Within DFT-r2SCAN, LaFe2C2 (I4/mmm) (+3% biaxial strain in the (001) plane) is found to have a lattice constant a of 3.544 Å, a lattice constant c of 10.09 Å, a density of 7.200 g/cm³, a mean distance to the nearest neighbour of 2.158 Å, a shortest distance from C to its first shell of neighbours of 1.933 Å and a longest distance from C to its first shell of neighbours of 1.933 Å.

Ga4PtZn3 (P4/mmm) was studied in optB88-vdW (remark: doubtful: it includes the strain energy of another functional's geometry), where its energy of formation equals -0.03 eV per atom.

Within PET-OMAD-S (machine-learned potential), CdLi2GeS2Se2 (C2) is found to have a shear modulus (Hill average) of 16.16 GPa, a Young's modulus (Hill average) of 42.65 GPa, a Poisson's ratio (Hill average) of 0.320, a longitudinal speed of sound in a polycrystal of 3.945 km/s, a transverse speed of sound in a polycrystal of 2.030 km/s and an elastic Debye temperature of 240.5 K.

InTl2Cs3O6 (C2/m) was studied in DFT-r2SCAN, where its mean electronic relative permittivity equals 4.819 and its long-wavelength refractive index (mean over directions) equals 2.195.

AgCu3Sr2Te4 (C222) was studied in WC, where its hole mass (harmonic mean over directions) equals 0.459 m_e.

RbTlS (R3m) was studied in DFT-HSE06, where its calculated smallest direct gap equals 2.261 eV.

Within DFT-r2SCAN, ordered ZnSn0.75Ge0.25N2 (P1) (at 5 GPa) is found to have a lowest optical phonon at the zone centre (negative if imaginary) of 103.0 cm⁻¹.

Within DFT-r2SCAN, Sr2ScNbO6 (C2/m) (+2.4% shear strain between [001] and [010]) is found to have a calculated smallest direct gap of 3.550 eV.

Within DFT-PBEsol, ordered Ag2AuTa0.5Nb0.5S4 (P-4m2) (-2% biaxial strain in the (001) plane) is found to have an energy relative to the unstrained cell of 4.960 meV/atom and a mean in-plane stress, positive in tension of -1.600 GPa.

Within MACE-MPA-0 (machine-learned potential), Zn6S3Se2Te (P3m1) is found to have a lowest optical phonon at the zone centre (negative if imaginary) of 28.65 cm⁻¹.

AlTaSeCl4 (C2) was studied in LMBJ, where its mean electron mass equals 2.88 electron masses.

GaSc3O (Pm-3m) was studied in SevenNet-l3i5 (machine-learned potential), where its energy of formation equals -1.66 eV per atom.

Within HSE06+D3, TiP2O6F2 (P-3m1) is found to have a lowest optical phonon at the zone centre (negative if imaginary) of -44.17 cm⁻¹.

Within DFT-PBEsol, Li2InGaTe4 (I-4) (at 8 GPa) is found to have a calculated smallest direct gap of 1.981 eV.

Within HISS, CuPN2 (I-42d) (-3.6% uniaxial strain along [001], other dimensions held) is found to have a calculated smallest direct gap of 4.353 eV.

LuLiC2O6 (R-3) was studied in DFT-PBEsol, where its static permittivity equals 11.7.